Within r²SCAN+U, CrRuO4 in No. 109 is found to have a heat of formation of -1.70 eV atom⁻¹. Within r²SCAN, Mn2Fe3NiB3 in Fmmm is found to have a heat of formation of -0.23 eV atom⁻¹. Mg4SnO5 in No. 99 was studied in r²SCAN+rVV10, where its heat of formation equals -2.62 eV atom⁻¹. CsNiO2 in No. 12 was studied in r²SCAN, where its shear modulus of elasticity equals 13 GPa and its Young's modulus E equals 36 GPa. AlMo3N5 in No. 162 was studied in r²SCAN, where its net magnetic moment μ equals 0.00 μB per atom. Within r²SCAN, a (011) slab of MnFe2Pd in No. 71 is found to have a WF of 3.88 eV. Within r²SCAN, Sc2Ir2B in No. 26 is found to have a net magnetic moment μ of 0.00 μB per atom. Within r²SCAN+rVV10, Cu2Sn2O5 in No. 1 is found to have a crystallographic density Dx of 6.88 g/cm³, a decomposition energy (negative if stable) of 57 meV atom⁻¹, a cohesive energy (E_coh) of 4.69 eV atom⁻¹ and a N(EF) of 0.05 per eV per atom. Ba2ThZr4N8 in I4/mmm was studied in r²SCAN, where its volume per atom equals 16.0 Å^3/atom. Within HSE06, Ca2CuTaO6 in P21/c is found to have a theoretical smallest direct gap of 2.46 eV. Within r²SCAN+rVV10, Mn2TeCl2 in No. 72 is found to have a volume per atom of 27.8 Å^3/atom. Within r²SCAN, BaMnCoGa2P in No. 129 is found to have a net magnetic moment μ of 0.00 μB per atom.